Simulation summary

binary-encounter-Bethe (BEB) theory on Hartree-Fock orbitals with an ωB97M-V threshold predicts that gaseous AsPhCl2 (name: dichloro(phenyl)arsine) (remark: not checked against measurements) has a total electron-impact ionization cross section Q_ion(10 eV) of 0.110 Å², a total electron-impact ionization cross section Q_ion(12 eV) of 0.979 Å², a total electron-impact ionization cross section Q_ion(15 eV) of 3.25 Å², a total electron-impact ionization cross section Q_ion(20 eV) of 8.00 Å², a total electron-impact ionization cross section Q_ion(30 eV) of 14.8 Å² and a total electron-impact ionization cross section Q_ion(50 eV) of 20.4 Å².
DFT-PBEsol gives the band of the Ge-Cl stretch of Cl bonded to Ge (one mode per cell) at the reacting site before the step SiCl2(g) + Cl* → SiCl3* (at a surface Ge atom next to Ge) on (2×1) phase of Cl-covered Si(001) (supercell cross-section 2.4 nm²) a bond length averaged over the stretching bonds of 2.162 angstrom.